| crystal | space group | experimental value | method | remark | elastic Debye temperature [K] |
|---|---|---|---|---|---|
| YHfIrZn | F-43m | - | PBEsol | - | 170.0 |
| SrSnO₃ | No. 63 | - | r2SCAN | - | 495.5 |
| TiNb₃ | No. 123 | Ti0.25Nb0.75 (alloy, Im-3m): Debye temperature 254 K (calorimetric, low-temperature specific heat) | SG4 | - | 277.9 |
| AlB₂PAs₂ | No. 44 | - | PET-OMat-S (machine-learned potential) | - | 585.2 |
| KTlPb2Br6 | R3 | - | rev-vdW-DF2 | - | 82.75 |
| RuRh₃ | No. 47 | Rh0.75Ru0.25 (alloy, Fm-3m): Debye temperature 396.9 K (calorimetric, from 1.4 to 4.2 K data, low-temperature specific heat) | r2SCAN | - | 527.6 |
| SrCd₂F₆ | No. 162 | - | vdW-DF-cx | - | 249.8 |
| PtAl₃ | No. 63 | - | PBEsol | - | 340.3 |
| BaCa₂Bi₂ | No. 164 | - | PBEsol+D3(BJ) | - | 170.3 |
| Mg2Zn5Se7 | R3m | - | PBEsol | - | 255.2 |
| TaW₂C₂ | No. 71 | - | PBEsol | - | 481.6 |
| SnPtTe₄ | No. 74 | - | PBEsol | - | 140.9 |
| SrCaO₂ | No. 166 | - | PBEsol | - | 520.3 |
| CaHgCl₂ | No. 166 | - | LDA | doubtful: it relaxed to a cell whose proportions differ from the given one's by over 8% | 140.8 |
| LaGa3 | Pmmn | - | PBEsol | - | 257.1 |
| NaHgBiF₆ | No. 143 | - | r2SCAN | - | 285.6 |
| LaLu₂In | No. 123 | - | r2SCAN | - | 197.0 |
| Y2AuCu | P4/mmm | - | PBEsol | - | 246.4 |
| CdZn2SSe2 | I-4m2 | - | PBEsol | - | 250.5 |
| MgAgInSn | P3m1 | - | PBEsol | - | 195.6 |
| Hf₂RuZn | No. 123 | - | PBEsol | - | 304.8 |
| AgSbS₃ | No. 63 | - | PBEsol | - | 223.1 |
| Ca₂CuGa | No. 225 | - | PBEsol | - | 285.4 |
| CdZn4SSe4 | I-4m2 | - | PBEsol | - | 260.8 |